Calculated properties

Formula & Symmetry & System & Theory & Remark & Workfunction [eV] & experimental value \\
\hline
WC-type tantalum nitride (112̄0) & - & t_film = 5.9 Å & PBEsol & - & 4.4 & TaN (phase not stated): work function 4.3 eV (film, approximate, gate metal) \\
FeSbAs & Pmn21 & (100) surface, 6.0 Å film & PBEsol & doubtful & 4.4 & - \\
NiAs-type CrTe & P63/mmc & (11-20) surface, 6.1 Å film & r2SCAN & - & 4.3 & - \\
BiSbTe₃ & - & neutral antisite Te on the Sb sublattice in a sheet, supercell of 20 atoms & r²SCAN+rVV10 & doubtful & 4.6 & - \\